Simulation summary

Sn4Ge2Se3Te3 in #10 | PET-MAD-S 1.6 (machine-learned potential) | lowest optical phonon frequency at Γ (imaginary shown as negative): -92.28 cm⁻¹